Computed values

| Compound | Space group | Case | Method | Remark | Result |
|---|---|---|---|---|---|
| loss of NH2 from gas-phase W(NH2)2⁺ to form W(NH2)⁺ | - | - | ωB97M-V//ωB97X-D3(BJ) | not checked against measurements | dissociation energy at 0 K 4.35 eV |
| Mo(NH2)Br2* dissociation to Mo(NH)Br2* and H* on the Mo/N termination of β-Mo2N(001) | - | - | rev-vdW-DF2 | this method missed its lab check | activation barrier from the adsorbed reactant 1.41 eV |
| Nb5Te4 | #87 | r2SCAN-optimized geometry | LAK + Boltzmann transport with a constant relaxation time | the same calculation in r2SCAN missed its lab check on Hall coefficients for a constant mean free path; the mean Hall coefficient's sign depends on the scattering that is assumed | ordinary weak-field Hall coefficient at 295 K (negative if electron-like) (field along a) -2.05 ×10⁻¹⁰ m³/C; ordinary weak-field Hall coefficient at 295 K (negative if electron-like) (field along c) -4.95 ×10⁻¹⁰ m³/C; ordinary weak-field Hall coefficient at 295 K (negative if electron-like) (averaged over directions) -3.02 ×10⁻¹⁰ m³/C |
| clean Si(111)-2×2 with adatoms | - | band of the symmetric Si-H stretch of SiH3 bonded to Si (2 modes per cell) at the reacting site after the step Si2H6(g) → SiH3* + SiH3* (at an adatom and the nearest rest atom (bare Si and bare Si)), 1.5 nm² supercell | PBEsol | the product may have lower forms | mean length of the stretching bonds 1.500 Å |
| zinc-blende ZnSe | #216 | substitutional Y on the Zn site | HSE06 + a hydrogenic model with r2SCAN's band mass | the host's gap may be too narrow; this method missed its lab check | transition level above valence band (+1/0) 2.40 eV; transition level below conduction band (+1/0) 0.02 eV |
| W(110) covered by one pseudomorphic Au monolayer | - | - | r2SCAN+rVV10 | the added element's arrangement is assumed | work function 5.00 eV |
| wurtzite Al0.67Sc0.33N with Ca on 8.33% of the cation sites and O on 8.33% of the anion sites | - | stress-free, one quasi-random Al28Sc16Ca4N44O4 cell, single domain | PBEsol | not checked against measurements | elastic constant C11 255 GPa; elastic constant C12 142 GPa; elastic constant C13 127 GPa; elastic constant C33 176 GPa; elastic constant C44 86 GPa |
| Y-doped zinc-blende Al0.67Sc0.33N (2.08% of cations replaced) | - | σ = 0, single SQS configuration, Al31Sc16YN48 | r2SCAN | not checked against measurements | lattice constant a 4.556 Å |
| 4-layer stack of BN in Ab Ba Ac Ca stacking | - | anion positions in capital letters, lowest atomic plane first | rev-vdW-DF2 with spin-orbit coupling | not checked against measurements | mean electrostatic potential at layer 2's atoms minus layer 1's (from the bottom) 30.5 mV; mean electrostatic potential at layer 3's atoms minus layer 2's (from the bottom) 136.0 mV; mean electrostatic potential at layer 4's atoms minus layer 3's (from the bottom) -24.1 mV |
| SiO2-capped Si0.75Ge0.25(110) pseudomorphically strained to silicon | - | interstitial H (charge +1; 1.3 Å into the amorphous SiO2 from the interface; nearest its centre are H at 0.0 Å, O at 1.0 Å and O at 1.9 Å) in a stack | PBEsol on HSE06 geometries | atoms' shifts narrowly missed their lab check; one small model of the interface | initial-state O 1s binding-energy shift caused by the defect (one atom 1.0 Å from the defect's centre) 2.71 eV; initial-state O 1s binding-energy shift caused by the defect (one atom 1.9 Å from the defect's centre) 1.00 eV; initial-state Si 2p binding-energy shift caused by the defect (one atom 2.3 Å from the defect's centre) 1.16 eV; initial-state Si 2p binding-energy shift caused by the defect (one atom 2.5 Å from the defect's centre) 0.89 eV; initial-state O 1s binding-energy shift caused by the defect (one atom 2.6 Å from the defect's centre) 0.86 eV; initial-state O 1s binding-energy shift caused by the defect (one atom 2.7 Å from the defect's centre) 0.47 eV |
| a-InGaZnO4 (low density, 5.53 g/cc) | - | Zn atom (neighbours O at 1.99, 1.99 and 2.03 Å; H at 1.76 Å; nearest metal Ga at 2.89 Å; 1.76 Å from the defect) at an O vacancy holding one H (charge +1; as H on metal; the missing O was bonded to 3 In and 1 Zn; nearest metals In at 1.8 Å, In at 2.5 Å, In at 2.8 Å, In at 2.9 Å and Zn at 3.0 Å) | r2SCAN ΔSCF | not checked against measurements; a learned potential made the glass; without the cell's charged background, about 0.2 eV higher per unit of positive charge | core-level Zn 2p binding-energy shift (relative to its element's mean in the defect-free film) 0.52 eV |
| amorphous SiO2 with 4.1 Si-CH3 groups/nm² | - | butanethiol adsorbed, 1.45 nm² surface unit cell | r2SCAN+rVV10 | not checked against measurements; one patch of a glass that a learned potential made; the slab may have a lower form | molecular adsorption energy (negative if bound) -0.58 eV |
| flake-C10 adsorbed on Ru(0001) | - | flake-C10: two fused rings of six bare carbon atoms | RPBE//rev-vdW-DF2 | the same calculation in rev-vdW-DF2 missed its lab check | formation energy (against CH4(g) and H2(g)) 19.67 eV |
| short-circuited ZrN(111)/Al0.67Sc0.33N(0001)/ZrN(111) capacitor with a wurtzite film and N-terminated electrodes | - | film thickness 8 cation planes, less abundant cation ordered in zigzag chains, rock-salt-structured ZrN strained in-plane to match the film, atomically sharp interfaces, single-domain state | PBEsol with a finer k-mesh on r2SCAN+rVV10 geometries | the same calculation in HSE06 missed its lab check; an electrode reconstructed | electron barrier (interface that the polarization points away from) 1.79 eV; electron barrier (interface that the polarization points toward) 1.10 eV; hole barrier (interface that the polarization points away from) 0.85 eV; hole barrier (interface that the polarization points toward) 1.54 eV |
| reaction HOCH2CH2OH(g) + e⁻ → HOCH2CH2O(g) + H⁻(g) | - | parent molecule: ethylene glycol | PBE0-D3(BJ)//ωB97X-D3(BJ) | not checked against measurements | thermochemical threshold energy at 0 K 3.64 eV |
| reaction Rh(cod)Cp(g) + 13 (CH3)2NNH2(g) → Rh(s) + 13 CH3NCH2(g) + 13 HCN(g) + 43/2 H2(g) | - | cod: 1,5-cyclooctadiene | ωB97M(2) with measured sublimation enthalpies | the same calculation in ωB97M-V missed its lab check | reaction enthalpy at 298 K 16.98 eV |
| clean (110) surface of RuAl | - | N atom (bonded to 2 C and Si, and to Ru of the surface; one of 2 alike) of intact adsorbed SiH2(NMe2)2, surface concentration Γ = 1.00 nm⁻² | r2SCAN on r2SCAN+rVV10 geometries | at best metastable, as a reacted form is lower | Bader charge of N (ground state) -1.36 e; Bader charge of N (with the core hole, counting its charge) -1.27 e; adsorbate's gain of Bader electrons with the core hole (which overstates the charge transfer) 0.61 |
| an extra Ga atom in organosilicate glass (SiCOH) with CH2 as a quarter of its bridges | - | charge +2, mean over cells' lowest sites | r2SCAN | the glass is a bond-switching model | Bader charge of Ga 1.27 e; net spin moment 1 μB |
| the gas-phase dissociative ionization e⁻ + Pt(MeCp)Me3 → Pt(MeCp)Me2⁺ + CH3 + 2 e⁻ | - | - | ωB97M-V//ωB97X-D3(BJ) | not checked against measurements | thermochemical threshold energy at 0 K 8.95 eV |
| reaction EtCpH* → (EtCp)* + H* on Al/Co-terminated CoAl(110) | - | EtCpH: 1-ethylcyclopentadiene | harmonic transition-state theory on rev-vdW-DF2 | this method missed its lab check on barriers | log10 of the forward rate constant in s⁻¹ (200 °C) 8.7; log10 of the forward rate constant in s⁻¹ (300 °C) 9.7; log10 of the forward rate constant in s⁻¹ (400 °C) 10.4; log10 of the backward rate constant in s⁻¹ (300 °C, per site at unit coverages) 5.1; log10 of the reaction probability per collision from the gas (300 °C) 0.0 |
| Ta in place of one Al atom 2.4 Å below the Al(111) surface | - | - | rev-vdW-DF2 | - | height of Ta above the clean surface's top atoms -2.37 Å; displacement of Ta from the lattice site 0.02 Å; distance from Ta to the nearest Al 2.83 Å; Bader charge of Ta -0.54 e; largest displacement of a host atom 0.12 Å |
| *SiH3 → *SiH2 + *H over Ni(111) | - | - | harmonic transition-state theory on r2SCAN+rVV10//rev-vdW-DF2 | the same calculation in rev-vdW-DF2 missed its lab check on barriers | log10 of the backward rate constant in s⁻¹ (300 °C, per site at unit coverages) 11.1 |
| amorphous In-Ga-Zn oxide (In:Ga:Zn = 2:2:1) | - | In atom (neighbours O at 2.13, 2.13, 2.14 and 2.22 Å; H at 1.75 Å; nearest metal In at 3.31 Å; 1.75 Å from the defect) at interstitial H (charge -1; as H on metal; nearest metals In at 1.8 Å, Ga at 2.7 Å, In at 2.9 Å, Ga at 3.3 Å and Ga at 3.7 Å) | r2SCAN ΔSCF | not checked against measurements; a learned potential made the glass; usually not the lowest form at this charge; includes a lasting rearrangement of the glass; without the cell's charged background, about 0.2 eV higher per unit of positive charge | core-level In 3d binding-energy shift (relative to its element's mean in the defect-free film) -0.62 eV |
| clean molybdenum (110) surface | - | reaction [C5H13O2Si]* + Hf(NMe2)4 → NMe2* + [C5H13O2Si]Hf(NMe2)3* (Hf(NMe2)4 = tetrakis(dimethylamido)hafnium) at a full inhibitor layer of trimethoxy(propyl)silane (bound by Si(nPr)(OMe)3 → SiC5H13O2* + CH2O* + ½ H2; 2.0 per nm²), 1.54 nm² surface unit cell | optB88-vdW//r2SCAN+rVV10 | not checked against measurements; a product has no bond to the surface, and might desorb; other bonds change too | reaction energy (from the separated reactants to the adsorbed products) -0.07 eV |
| MoSi2 (moly disilicide) | - | [1-10]-oriented step edge on the (110) face, C11b structure, unreconstructed, one layer high, from the vicinal (2 2 -1) surface with terraces 15.6 Å wide, second lowest-energy edge termination in PBEsol at midway chemical potentials, whose least coordinated atom is Si with 5 neighbours, stoichiometric, for the Si atom with 5 neighbours within 3.13 Å | PBEsol | - | outward displacement from the bulk site (normal to the vicinal surface) 0.08 Å; mean change in its bond lengths from the bulk -1.2 % |
| Co at the Σ9 (114)[1-10] symmetric tilt boundary in face-centred cubic Cu | - | substituted for Cu, areal solute concentration 3.69 atoms/nm² | PBEsol + Landauer transport | the same calculation in r2SCAN missed its lab check on pure metals' clean boundaries; a lower structure may exist; the solute hardly binds there; the solute's site lies off the boundary plane; the functionals differ widely on the added resistance; what a magnetic solute adds depends strongly on the functional; may not be converged | specific resistance of one spin channel alone (spin up) 0.278 fΩ m²; specific resistance of one spin channel alone (spin down) 1.07 fΩ m² |
| non-crystalline Al2O3 with 7.2 F atoms per square nanometre | - | reaction Al* + 3 F* + 3 Zn(C2H5)2(g) → Al vacancy + Al(C2H5)3(g) + 3 ZnF(C2H5)(g) at a top Al atom (originally bonded to 2 O and 2 F), surface unit cell of 1.11 nm² | ωB97M-V//r2SCAN+rVV10 | r2SCAN+rVV10 missed its lab check on which materials etch; one patch of a glass that a learned potential made; the surface is metastable, as it has a lower form | overall reaction energy per atom removed 5.45 eV |
| Al(C10H12N2O8)(OH)²⁻ (aq) | - | octahedral, singlet, ligand bound by 2 amine N and 3 carboxyl O; ligand, in any protonation state: ethylenediaminetetraacetate | ωB97M-V/SMD//B3LYP-D4 with no outer waters | - | HOMO energy -9.279 eV; LUMO energy (may be a diffuse state) 0.829 eV; continuum solvation energy -760.4 kJ/mol; dipole moment (about the center of mass) 15.12 D |
| Rh2Ga9 | #14 | relaxed using the r2SCAN functional, b the shortest axis and c the longest | LAK + Boltzmann transport with a constant relaxation time | the same calculation in r2SCAN missed its lab check on Hall coefficients for a constant mean free path | ordinary weak-field Hall coefficient at 295 K (negative if electron-like) (averaged over directions) 2.23 ×10⁻¹⁰ m³/C |
| an isolated pair of neutral Mn and Bi atoms | - | lowest electronic state found, the interaction energy over the bare nuclei's repulsion | scalar-relativistic r2SCAN | not checked against measurements | screening function (0.8 Å apart) 0.0130; screening function (0.9 Å apart) 0.00919 |
| initially clean monoclinic HfO2(-111) with 6.9 × 10¹⁴ O atoms per cm² replaced, each by 2 Cl atoms | - | surface unit cell of 1.31 nm² | r2SCAN+rVV10 | a rebuilt layer, which a real surface needn't reach | number of broken back bonds in the cell 3 |
| Cu2O(100) slab with 5.6 bridge-bonded OH per nm² (native Cu oxide model) | - | reaction C6H11O* + H2 → C6H12O + H* at a full inhibitor layer of 3-hexyne (bound by hexyne + H* → C6H11*; 2.8 per nm²), 1.43 nm² surface unit cell | r2SCAN+rVV10 | an unconfirmed saddle | H-O distance at the transition state (a bond that the reaction forms) 1.54 Å; H-Cu distance at the transition state (a bond that the reaction forms) 1.57 Å; H-H distance at the transition state (a bond that the reaction breaks) 0.88 Å; O-Cu distance at the transition state (a bond that the reaction breaks, shorter of two) 1.85 Å; O-Cu distance at the transition state (a bond that the reaction breaks, longer of two) 2.80 Å; lower bound on the transition state's imaginary frequency 29 cm-1 |